* carbon diselenide (P4₂/mnm), at 4.5 GPa: rVV10 theoretical band gap 0.9 eV